Q: What does B3LYP-D4/C-PCM with no outer waters give for [Pt(NH₂OH)(OH)(H₂O)₂]⁺ in aqueous solution (square planar, singlet, ligand bound by 1 amine N, protonated at O on N; ligand, in any protonation state: hydroxylamine)?
A: The bond length from Pt to the ligand's amine N is 2.027 Å, the bond length from Pt to hydroxide is 1.990 Å, the shortest bond length from Pt to water is 2.088 Å and the longest bond length from Pt to water is 2.101 Å.